Computed values

compound & symmetry & functional & formation energy relative to the convex hull [meV per atom] & energy of cohesion [eV atom⁻¹] & density [g/cm³] & formation energy per atom including spin-orbit coupling [eV atom⁻¹] \\
\hline
monoclinic Rb-K-Mg-Sn compound Rb₃KMg₂Sn₂ & Pm, No. 6 & r2SCAN meta-GGA & 2 & 1.86 & 2.85 & -0.235 \\